Computed values

With r2SCAN molecular dynamics, we obtain for the recoil ejection of H from the surface of pristine Si(100) in the p(2×2) buckled-dimer reconstruction after an uptake of 5.1 HBr nm⁻² (3.932 eV primary knock-on atom H, 1.07 Å deeper than the outermost atom, 1 H–Si bond to the slab, directed along the normal toward vacuum, 1.18 nm² cell, 0 K, one simulation) a local magnetic moment in the atomic spheres of the H at 2.04 fs of 0.00 μB, a local magnetic moment in the atomic spheres of the H at 4.53 fs of 0.00 μB, a local magnetic moment in the atomic spheres of the H at 8.01 fs of 0.29 μB, a local magnetic moment in the atomic spheres of the H at 14.46 fs of 0.34 μB, a local magnetic moment in the atomic spheres of the H at 54.9 fs of 0.33 μB and a local magnetic moment in the atomic spheres of the H at 72.96 fs of 0.34 μB.